DFT results

tungsten platinum silicide (WPtSi) in F-43m, cubic by DFT (PBEsol) → minimum optical phonon frequency ω_min at the Γ point (imaginary modes negative) 176.5 cm-1
magnesium zinc sulfide (MgZn3S4) in I-42m, tetragonal by PET-MAD-S 1.6 (machine-learned potential) → cell volume per atom 20.3 Å³ per atom